Calculated properties

Task: estimate the r2SCAN, against HSE06's band edges result for a P-for-W substitution in WMoO<sub>6</sub> (space group Amm2, orthorhombic).
Answer: defect's donor level, below the conduction-band bottom 1.39 eV, defect's acceptor level, above the valence-band top 1.33 eV and defect's deepest level, from the nearer band edge 1.33 eV